{"formula": "Cl6Fr2Te", "sg": "Fm-3m", "case": "+0.8% biaxial strain parallel to (110)", "xc": "r2SCAN", "remark": "doubtful", "electron band mass [m₀]": 0.72}
{"formula": "C4H11NO2", "sg": "P2_1/c", "case": "at p = 4.5 GPa", "xc": "HSE06+D3(BJ)", "remark": "doubtful", "electron band mass [m₀]": 1.25}
{"formula": "hcp argon", "sg": "P6_3/mmc", "xc": "LDA", "electron band mass [m₀]": 0.50, "measured": "Ar (solid, Fm-3m): electron mass 0.5 m_e (from Wannier series of Xe impurity, impurity exciton spectra)"}
{"formula": "Au3CuS2", "sg": "I4_1/amd", "xc": "LAK", "electron band mass [m₀]": 0.23}